DFT results

| Compound | Symmetry | Case | Theory | Remark | Result | observed |
|---|---|---|---|---|---|---|
| trigonal GeSb<sub>4</sub>Te<sub>7</sub> | - | Bi incorporated on the Sb sublattice (site 1 of 2), 1-in-16 replacement | PET-OMAD-S (machine-learned potential) | doubtful: it includes the strain energy of another functional's geometry | substitutional energy -0.25 eV | - |
| ordered W<sub>0.5</sub>Mo<sub>0.5</sub>AsI | No. 6 | sheet, 2-layer-thick film | PBE+D3(BJ) | - | energy of cleavage 0.60 J/m² | - |
| (110)-oriented half-Heusler ZrPtSn surface | - | 11.3 Å thick film | r²SCAN | - | electron work function 4.21 eV | - |
| α-PtO<sub>2</sub> | No. 164 | sheet, 2-layer-thick film | PET-MAD-S 1.6+D3(BJ) (machine-learned potential) | - | energy of cleavage 0.45 J/m² | - |
| TiSn<sub>2</sub>S<sub>6</sub> | No. 12 | sheet, 1-layer | PET-OMAD-S+D3(BJ) (machine-learned potential) | - | heat of formation -0.70 eV atom⁻¹ | - |
| AuZnGa | - | (10-10) film, ca. 12 Å thick, in the ordered crystal's own setting, outermost Au sites occupied by Ag | GGA-PBEsol | - | average nearest-neighbour interatomic distance 2.640 Å; out-of-plane distance between the outermost atoms 10.76 Å; separation between a replacement atom and the closest atom in the rest of the thin film 2.609 Å | - |
| CrF3 | R-3c | neutral H interstitial, 32-atom cell | GGA-PBEsol | - | net spin magnetization integrated over the cell 25 μB; largest atomic spin magnetic moment 3.006 μB | - |
| (110)-oriented GaSnTe<sub>2</sub> surface | No. 123 | 12.2 Å thick film | r²SCAN | - | DOS within ~0.2 eV of E<sub>F</sub> 0.434 states/eV per atom | - |
| rock-salt KCl | Fm-3m | (001) surface, 12.4 Å film | PBE+D3(BJ) | - | theoretical electronic band gap 5.05 eV | bulk KCl (rocksalt, Fm-3m): band gap = 8.4 eV |
| BiS2 | C2/m | (001) surface, 4.4 Å film | PW91 | - | E<sub>surf</sub> 0.11 J/m² | - |
| ScGaO<sub>3</sub> | No. 161 | - | GGA-PBE | - | atomic volume 11.0 Å^3/atom | - |
| SnSi<sub>5</sub>C<sub>6</sub> | No. 156 | P incorporated on the C sublattice (site 2 of 6), 1-in-24 replacement | BLYP | doubtful | net spin magnetization integrated over the cell 0.250 μB; largest atomic spin magnetic moment 0.008 μB | - |